{"formula": "Cd adatom on free-standing 1H-WSe2 monolayer with a WSe_6 vacancy, one W removed with all six nearest Se", "xc": "RPBE on r²SCAN+rVV10 geometries", "remark": "the same calculation in r2SCAN+rVV10 missed its lab check; the empty opening is metastable", "depth of the deepest binding site below the free-atom energy (positive if bound) [eV]": 2.57, "lowest-energy-site energy with respect to an adatom on the pristine monolayer [eV]": -2.72}
{"formula": "rhenium", "sg": "P63/mmc", "case": "in tension along [2-1-10], other stresses relaxed", "xc": "DFT-r2SCAN", "remark": "in r2SCAN the structure is unstable, or nearly so, even before it's strained; the structure may change to another form before the highest stress", "true tensile stress at 8.1% strain [GPa]": 17.5, "true tensile stress at 8.8% strain [GPa]": 17.5, "true tensile stress at 10% strain [GPa]": 18.6, "true tensile stress at 12.5% strain [GPa]": 20.5, "true tensile stress at 14.2% strain [GPa]": 21.0, "true tensile stress at 15% strain [GPa]": 20.9}
{"formula": "dissociation of adsorbed CH2CHCHCH into adsorbed CHCHCHCH and H on the Hf/N-terminated HfN(100) surface", "xc": "rev-vdW-DF2", "C-H separation at the saddle point for the dissociating bond [Å]": 1.79, "abs(ν_imag) at the TS, rigid slab [cm⁻¹]": 758, "net QTAIM charge on the adsorbate in the transition state [e]": -1.74, "ΔE_ZPE‡ for the forward reaction [eV]": -0.12}
{"formula": "Pd2Al3", "sg": "P-3m1", "case": "unsupported 1.17-nm-thick nanosheet with (10-10) faces, made, 10 atomic layers, both faces Al-terminated, 300 K, current along [1-210]", "xc": "PBEsol on rescaled r²SCAN geometries", "remark": "not checked against measurements", "ballistic conductance divided by width (Gb/W) [G₀/nm]": 7.01, "ballistic conductance per unit area [×10¹⁵ S/m²]": 0.465, "ballistic conductance per area normalized to the bulk value": 0.834, "relative conductivity σ/σ_bulk (constant-τ approximation, same τ for both)": 0.727}